amorphous HfO2 with 6.7 OH per nm², reaction C6H15OSi* + H2O → C6H16OSi + OH* at a full inhibitor layer of butyl(dimethylamino)dimethylsilane (bound by SiMe2(nBu)(NMe2) + H* → SiC6H15* + C2H7N; 2.5 per nm²), 1.19 nm² cell | HSE06-D3(BJ)//r²SCAN+rVV10 (remark: r2SCAN+rVV10 missed its lab check on layers' densities and losses; one patch of a glass that a learned potential made; other bonds change too) | ΔE$_r$ for forming the adsorbed products from the non-interacting reactants -0.42 eV | reaction energy between isolated reactants and isolated products 0.86 eV | energy required to desorb the gaseous product 1.28 eV
pristine (100) surface of TiN, reaction [C2H5S]* + Ru(EtCp)2 → EtCp* + [C2H5S]Ru(EtCp) (Ru(EtCp)2 = bis(ethylcyclopentadienyl)ruthenium) at a full inhibitor layer of diethyl sulfide (bound by Et2S → C2H5S* + C2H5*; 2.2 per nm²), cell footprint 1.78 nm² | r²SCAN+rVV10 (remark: not checked against measurements; an unconfirmed saddle) | TS energy relative to separated reactants 0.78 eV | E$_{TS}$ − E$_{IS}$, with the adsorbed state as initial state (IS) 1.61 eV
amorphous SiO2 with 4.1 F per nm², reaction F* + Hf(MeCp)2Me(OMe) → OMe* + Hf(MeCp)2MeF (Hf(MeCp)2Me(OMe) = methoxo(methyl)bis(methylcyclopentadienyl)hafnium), 1.45 nm² cell | HSE06-D3(BJ)//r²SCAN+rVV10 (remark: r2SCAN+rVV10 missed its lab check on barriers; a higher saddle may lie on the way; an unconfirmed saddle; one patch of a glass that a learned potential made; the slab has a lower form) | TS energy relative to separated reactants -0.20 eV